First-principles data

When TiNbMoRh [P4mm] is calculated with r2SCAN, the volume-normalised absorption cross-section of a small spherical particle in water over 400–700 nm is 10 μm²/μm³ and the volume-normalised absorption cross-section of a small spherical particle in water over 700–1350 nm is 2.7 μm²/μm³.

When La₃CuZn₂ [P4/mmm] is calculated with r2SCAN, the volume-normalised absorption cross-section of a small spherical particle in water over 400–700 nm is 21 μm²/μm³ and the volume-normalised absorption cross-section of a small spherical particle in water over 700–1350 nm is 5.7 μm²/μm³.

We ran r2SCAN on Ru₂ZrIn [Fm3̄m] and found that its volume-normalised absorption cross-section of a small spherical particle in water over 400–700 nm is 9.5 μm²/μm³ and its volume-normalised absorption cross-section of a small spherical particle in water over 700–1350 nm is 5.8 μm²/μm³.

We ran r2SCAN on Ca₃LaIr₂ [C2/m] and found that its volume-normalised absorption cross-section of a small spherical particle in water over 400–700 nm is 19 μm²/μm³ and its volume-normalised absorption cross-section of a small spherical particle in water over 700–1350 nm is 6.6 μm²/μm³.

When Ta2TeSe2 [C2/m] is calculated with r²SCAN+rVV10, the volume-normalised absorption cross-section of a small spherical particle in water over 400–700 nm is 11 μm²/μm³ and the volume-normalised absorption cross-section of a small spherical particle in water over 700–1350 nm is 5.1 μm²/μm³.

When ScMg2Ru [P4mm] is calculated with r2SCAN, the volume-normalised absorption cross-section of a small spherical particle in water over 400–700 nm is 16 μm²/μm³ and the volume-normalised absorption cross-section of a small spherical particle in water over 700–1350 nm is 7.1 μm²/μm³.

When Ti4RuS8 [C2/m] is calculated with r2SCAN, the volume-normalised absorption cross-section of a small spherical particle in water over 400–700 nm is 15 μm²/μm³ and the volume-normalised absorption cross-section of a small spherical particle in water over 700–1350 nm is 7.5 μm²/μm³.

When CaPtSb [P6̄m2] is calculated with r2SCAN, the volume-normalised absorption cross-section of a small spherical particle in water over 400–700 nm is 19 μm²/μm³ and the volume-normalised absorption cross-section of a small spherical particle in water over 700–1350 nm is 13 μm²/μm³.